First-principles data

tetragonal ordered ZnS₀.₈Se₀.₂ [I-4m2], +2.4% biaxial strain in the (001) plane; PBEsol; orientationally averaged effective hole mass (harmonic average): 0.343 m0; E(ε) − E(0): 5.819 meV per atom; mean biaxial stress (tension positive): 1.990 GPa
wolframite-type NbScO₄, -1% biaxial strain in the (001) plane; r2SCAN (remark: doubtful); orientationally averaged effective hole mass (harmonic average): 2.737 m0